Calculated properties

* Ga₄AlP₂N₂Sb [Imm2]: DFT-PBEsol (remark: doubtful: the cell and its end members may not have kept one structure) formation energy referenced to the Imm2 phases of Ga₄AlP₄Sb and Ga₄AlN₄Sb 63.34 meV/atom